Calculated properties

At the BEEF-vdW level, In substituting for Ge in Na2TiGeO5 (P4/nmm) (1 in 4) shows a total spin magnetic moment of the cell of 1 Bohr magnetons and a largest local magnetic moment (spin contribution) of 0.081 Bohr magnetons.

At the r2SCAN+D3(BJ) level, a tetragonal AcZnPO(100) slab (P4/nmm, no. 129) (10.2 Å thick layer) shows a conduction band minimum below the vacuum level of 2.60 eV.

At the PBEsol level, the Ta(Ca) defect in orthorhombic perovskite CaZrO₃ (1 out of 8) shows a total spin magnetic moment of the cell of 1 Bohr magnetons and a largest local magnetic moment (spin contribution) of 0.298 Bohr magnetons.

According to PBEsol, the (010) surface of K2PdS2 (Cmc21) (17.2 Å film) has a conduction band minimum below the vacuum level of 2.89 eV.

According to PET-OMAD-S (machine-learned potential), monoclinic Au₅Ga₂Ge₂ (C2/m, no. 12) has a bulk modulus of 81 GPa.

At the MACE-MPA-0 (machine-learned potential) level, Pb substituting for Sn in CaSnS2 (P4/nmm) (1 in 8) shows an energy of substitution of -0.23 eV.

According to r2SCAN, Re substituting for Ca in titanite-type CaGe2O5 (C2/c) (25% Re) (remark: doubtful: the result may have an error that comes from the set-up or the analysis) has a largest local magnetic moment (spin contribution) of 1.800 Bohr magnetons.

At the HSE06 level, the P(Te) defect in orthorhombic KMgTlSiTe₄ (I222, no. 23) (1 out of 16) shows a calculated largest gap near EF of 1.183 eV, a calculated energy gap between occupied and unoccupied states of 0.954 eV, a total spin magnetic moment of the cell of 1 Bohr magnetons and a largest local magnetic moment (spin contribution) of 0.380 Bohr magnetons.

At the HSEsol level, FeZn2Al6 (P31m) shows a mean density of states in a window of roughly ±0.4 eV centred on EF of 0.298 states/eV per atom.

According to r2SCAN, monoclinic Pb₅Sn₃SeTe₇ (Cm, no. 8) has a lattice parameter a of 7.870 Å, a length of lattice vector b of 4.543 Å and a unit-cell parameter c of 29.83 Å.

At the BEEF-vdW level, the (100) surface of LaRhNiAl2 (P4/nmm) (6.4 Å film) shows a work function Φ of 3.92 eV.

At the HISS level, tetragonal VRh₄Pt₄ (I4/mmm, no. 139) shows a calculated bandgap energy of 0.00 eV.